DFT results

SnGe in P63mc, at p = 0.5 GPa / PET-OMat-S (machine-learned potential) / atomic volume: 29.7 Å^3/atom
AlGaPAs in Pmc21, +3.6% [001]/[010] shear strain / PBE+D3(BJ) / calculated direct band gap: 1.288 eV
YTi2NbO8 in I-4 / DFT (LDA) / atomic volume: 10.5 Å^3/atom
CsAgF3 in I4/mcm, -3.6% biaxial strain parallel to (100), zero out-of-plane strain / DFT (r2SCAN) / average distance from each atom to its closest neighbor: 2.295 angstrom / distance from silver to the closest atom in its first coordination shell: 2.104 angstrom / longest Ag–X distance (X = first-shell neighbor): 2.113 angstrom